Simulation summary

## hydroxylated (-111) surface of monoclinic HfO2, bearing 2.3 terminal and 2.3 bridging OH groups per square nanometre, reaction O-H* + O-MoO2Cl* → (O)2MoO2* + HCl (later ligand exchange; following O-H* + MoO2Cl2 → O-MoO2Cl* + HCl; the grafted Mo is bonded to two O of the surface), 1.31 nm² supercell
RPBE//r²SCAN+rVV10 results
remark: not checked against measurements; includes a rearrangement after desorption
desorption energy of the gas-phase product: -1.36 eV

## 6-cation-layer rutile (P42/mnm) SnO2(100) slab in vacuum, clean surface
r²SCAN+rVV10 results
remark: not checked against measurements
average cation Bader charge in cation layer 1 from the surface (averaged over both surfaces): 2.45 e
average cation Bader charge in cation layer 2 from the surface (averaged over both surfaces): 2.59 e
average cation Bader charge in cation layer 3 from the surface (averaged over both surfaces): 2.60 e

## m-zirconium(IV) oxide, iron at the zirconium position, charge 0, spin 2, about C1 symmetry, nucleus: O with 1 Fe at 1.88 Å and 2 Zr at 2.10 Å, 1.88 Å from the atom with the most spin
r²SCAN on HSE06 geometries results
remark: the ground state is unsure; in a test radical the isotropic part was over 25% off the all-electron value
isotropic hyperfine interaction with the oxygen-17 nucleus: -5.36 MHz
axial component of the ¹⁷O hyperfine tensor, (A∥ − A_iso)/2: 2.56 MHz

## SiHOH* → SiOH* + H* on the Mo/Si-terminated (110) surface of tetragonal MoSi2
harmonic transition-state theory on RPBE//rev-vdW-DF2 results
lg(k_fwd/s⁻¹) at 200 °C: 6.8
lg(k_fwd/s⁻¹) at 300 °C: 8.0
lg(k_fwd/s⁻¹) at 400 °C: 8.8
base-10 logarithm of the per-site reverse rate constant in s⁻¹ at 300 °C and unit coverages: 8.2

## wurtzite GaN alloyed with B at 8.33% of the cation sites, zero stress, single Ga44B4N48 SQS, homogeneous polarization switching via the nonpolar h-BN-like phase
HSE06 on r²SCAN+rVV10 geometries results
calculated band gap (at the transition state): 3.19 eV

## InGaZnO4 quenched into the amorphous state at 3 K ps⁻¹, In atom (neighbours O at 2.06, 2.13, 2.14, 2.14 and 2.31 Å; nearest metal Zn at 2.96 Å; 2.16 Å from the defect) at an O vacancy (charge +1; the missing O was bonded to 3 In; nearest metals In at 2.1 Å, In at 2.2 Å, In at 2.3 Å, Zn at 2.9 Å and Ga at 3.4 Å)
r²SCAN results
remark: not checked against measurements; a learned potential made the glass; this method's Ga and In couplings were 30 to 70% too small in two measured radicals; the isotropic part lacks core polarization; this form is never the stable one in HSE06
isotropic hyperfine constant A_iso of ¹¹⁵In: 674 MHz
smallest-magnitude principal value of the ¹¹⁵In hyperfine tensor: 641 MHz
second-strongest principal hyperfine coupling to the indium-115 nucleus: 643 MHz
largest-magnitude eigenvalue of the In-115 hyperfine matrix: 736 MHz

## Ru(0001) surface with a 1/4 ML p(2×2) oxygen adlayer in hcp hollow sites, Ru atom (bonded to 10 C) of intact adsorbed (2,4-dimethylpentadienyl)(ethylcyclopentadienyl)ruthenium, coverage = 0.99/nm2
PBEsol ΔSCF on r²SCAN+rVV10 geometries results
remark: its lab check passed, but had no case like this; less sure for a transition metal in a compound
Ru 3d5/2 core-level binding energy (CLBE, Fermi-level reference, aligned to one measured peak): 280.47 eV
Ru 3d5/2 CLS relative to the substrate component: 0.48 eV

## W(110) + 3.5 Cl nm⁻² (terrace), etch step *WCl + *Cl → WCl2(g) (the W is an adatom, and takes Cl from the terrace), 1.13 nm² supercell
rev-vdW-DF2//r²SCAN+rVV10 results
remark: not checked against measurements; the open-shell product is less sure
overall barrier including desorption (largest rise from any state to a later one): 7.07 eV

## amorphous SiO2 surface with an OH density of 4.1 nm⁻², full inhibitor layer of pyridine (bound by pyridine → pyridine*), 1.45 nm² surface unit cell, packing density 2.1 molecules/nm²
r²SCAN+rVV10 results
remark: one more molecule would fit; one patch of a glass that a learned potential made; the slab has a lower form; this layer may not form
widest opening diameter with the most weakly bound molecule removed: 5.7 angstrom
fraction of the surface shadowed by the molecules' van der Waals spheres: 0.55
D_max of the openings in the layer: 5.6 angstrom
mean height of the topmost atoms of the molecules above the surface: 2.8 angstrom

## one Sn atom on free-standing graphene with a single C vacancy
RPBE on r²SCAN+rVV10 geometries results
remark: the same calculation in r2SCAN+rVV10 missed its lab check
maximum binding energy over all sites, relative to the free atom (positive = bound): 3.97 eV
saddle-point energy for passing through, measured from the free-atom limit: 0.83 eV
ΔE_min (ref. adatom on pristine sheet): -4.00 eV
energy change from an adatom on the pristine sheet to the transition state for crossing the sheet: 0.80 eV

## amorphous Si3N4 with 4.3 NH2 and 4.3 NH per nm², reaction N-H* + Mo(MeCp)(CO)2(NO) → N-Mo(CO)2(NO)* + MeCpH (Mo(MeCp)(CO)2(NO) = dicarbonyl(methylcyclopentadienyl)(nitrosyl)molybdenum) at a full inhibitor layer of acetylacetone (enol) (bound by Hacac + NH2* → C5H7O2* + NH3; 3.4 per nm²), 1.16 nm² cell
rev-vdW-DF2//r²SCAN+rVV10 results
remark: not checked against measurements; from a constrained structure, not a true saddle; its edge-sharing tetrahedra may be unusually reactive; one patch of a glass that a learned potential made; the slab has a lower form
apparent barrier (transition state vs. separated reactants): 5.33 eV
reaction barrier from the adsorbed state: 5.88 eV
ΔETS, inhibited minus uninhibited surface, each at its best site: 4.60 eV

## TiSi2 in Fddd, randomly placed P atoms on Si sites, 6.2 per 100 lattice sites, or 9% of the Si sites, atoms at rest, averaged over directions
LDA + Kubo-Greenwood on PBEsol geometries results
remark: not checked against measurements; the extrapolation to zero broadening is over 20% unsure
residual (zero-temperature) resistivity: 10.5 uOhm cm
ρ_res/c (c = defect concentration): 1.7 μΩ cm per % of sites

## reaction [Fe(H2O)6]³⁺ + C2H7NO ⇌ [Fe(C2H7NO)(H2O)5]³⁺ + H2O in aqueous solution, ligand, in any protonation state: ethanolamine
PBE0-D3(BJ)/SMD//B3LYP-D4 with no outer waters results
remark: the same calculation in ωB97M-V/SMD missed its lab check; the method's mean absolute error on like measurements is 8.8 log units
lg K for complex formation at 25 °C: 14.6

## bare Pt(111), reaction MoO2Br2 → MoO2Br* + Br*, 1.07 nm² cell
rev-vdW-DF2//r²SCAN+rVV10 results
remark: not checked against measurements; its electronic state is in doubt
reaction energy with the products still adsorbed, referenced to the separated reactants: -1.87 eV

## gas-phase reaction Zn(NH2)2⁻ → Zn(NH2) + NH2⁻
ωB97M-V//ωB97X-D3(BJ) results
remark: not checked against measurements; the ion is at best metastable
ΔE_diss(0 K): 2.68 eV

## La2H5 in I4_1/amd, r2SCAN lattice parameters and atomic positions
r²SCAN+SOC + Boltzmann transport with a constant mean free path results
remark: the same calculation in r2SCAN missed its lab check; the mean Hall coefficient's sign depends on the scattering that is assumed
ordinary Hall coefficient for B ∥ a and ωcτ ≪ 1 at 295 K (RH < 0 for electrons): -5.84 ×10⁻¹⁰ m³/C
normal Hall coefficient at 295 K in a weak magnetic field parallel to c (negative for n-type conduction): 8.86 ×10⁻¹⁰ m³/C
ordinary Hall effect (OHE) coefficient averaged over orientations at 295 K (weak field, negative for electrons): -0.939 ×10⁻¹⁰ m³/C

## gas-phase reaction Hf(CH3O)3Cp + SiH3NHSiH3 → Hf(N(SiH3)2)(CH3O)2Cp + CH3OH, second reactant: a molecular model of an imide bridge; surface modeled: silicon nitride
ωB97X-D3(BJ) results
Hf–O bond distance (reacting bond, first reactant): 1.94 angstrom
MBO of the reacting Hf–O bond in reactant 1: 1.02
Hirshfeld charge of Hf in the first reactant: 0.73 e
H–N bond length (reacting bond, second reactant): 1.01 angstrom
Mayer bond order of the reacting H-N bond in the second reactant: 0.91

## cyclo[CCH2CH2CHCHCH2CH2CH]_ads → cyclo[CCH2CH2CHCCH2CH2CH]_ads + H_ads at the iridium (111) surface
r²SCAN+rVV10//rev-vdW-DF2 results
remark: the same calculation in rev-vdW-DF2 missed its lab check
transition-state energy relative to the adsorbed reactant: 0.07 eV

## surface-fluorinated wurtzite ZnO(10-10), θ(F) = 11.9 nm⁻², reaction Zn(acac)2* → Zn vacancy + Zn(acac)2(g) at a top Zn atom (originally bonded to 4 F and 1 O), 1.34 nm² supercell
ωB97M-V//r²SCAN+rVV10 results
remark: not checked against measurements; crowded by its periodic images; the surface is metastable, as it has a lower form
desorption energy of the etching product: 3.05 eV

## the gas-phase ion-pair formation e⁻ + W(NMe2) → W⁺ + NMe2⁻ + e⁻
B2GP-PLYP-D3(BJ)//ωB97X-D3(BJ) results
remark: not checked against measurements
0 K thermochemical limit for the reaction: 10.83 eV

## Cl-terminated Si(100)-(2×1), one Cl per dimer atom, etch step Cl2(g) → Cl (held as an anion, near the surface but with no covalent bond to it) + Cl (on the site's own Si and its neighbour Si), with the surface's Si-Si (the named bond) parted (the first reaction of Cl2 near the Si-Si dimer bond of (*Si)2(*SiCl)SiCl), 1.18 nm² supercell
r²SCAN+rVV10 results
remark: not checked against measurements
binding energy of the reactant on the surface before reaction (negative if bound): -0.18 eV
energy change from the separated reactants to the product: -0.27 eV

## the gas-phase dissociation SeI3⁺ → SeI2⁺ + I
ωB97M-V//ωB97X-D3(BJ) results
remark: not checked against measurements
ΔE_diss(0 K): 1.20 eV

## reactant complex of the gas-phase ligand exchange Ru(C2H5)Cp(CO)2 + AlCl3 → Ru(C2H5)Cl(CO)2 + AlCpCl2, multiplicity = 1
PW6B95-D3(BJ)//ωB97X-D3(BJ) results
remark: not checked against measurements
relative enthalpy at 298 K (vs. separated reactants): -59.3 kJ mol⁻¹

## corundum (aluminum(III) oxide), rhodium at an interstitial site, overall spin moment 2 μB when the defect charge is +1, 1 μB when it is 0
DD-r²SCAN results
remark: such values missed their lab check
Eem^vert (e⁻ capture, initial q = +1): 1.15 eV
Franck-Condon photoionization energy for electron release from charge 0: 5.62 eV
Eem^vert (h⁺ capture, initial q = 0): 4.53 eV
vertical optical ionization energy, hole to the valence band, initial charge state +1: 9.00 eV